Computed values

crystal & system & method & remark & q_Bader of the reacting O atom at the transition state [e] & q_Bader of the reacting H atom at the transition state [e] & q_Bader of the reacting Si atom at the transition state [e] & q_Bader of the reacting N atom at the transition state [e] \\
\hline
amorphous SiO2 with 4.1 OH per nm² & reaction O-H* + SiH(NMe2)3 → O-SiH(NMe2)2* + HNMe2 (SiH(NMe2)3 = tris(dimethylamino)silane) at a full inhibitor layer of (dimethylamino)trimethylsilane (bound by SiMe3(NMe2) + H* → SiC3H9* + C2H7N; 2.8 per nm²), 1.45 nm² cell & r²SCAN+rVV10 & an unconfirmed saddle; one patch of a glass that a learned potential made; the slab has a lower form & -1.59 & 0.50 & 3.08 & -1.34 \\